Computed values

Q: What does LAK on r²SCAN geometries give for a Zn atom (bonded to 3 O and 1 H; to 4 O without the defect; 1.76 Å from the defect) at an O vacancy holding one H (charge +1; as H on metal; the missing O was bonded to 1 In and 3 Zn; nearest metals Zn at 1.9 Å, Zn at 1.9 Å, Zn at 2.3 Å, In at 2.4 Å and Ga at 3.6 Å) in melt-quenched amorphous InGaZnO$_4$ (quench rate 270 K/ps) (remark: such values missed their lab check; a learned potential made the glass)?
A: The electric quadrupole interaction constant C_Q(⁶⁷Zn) is 19.7 MHz.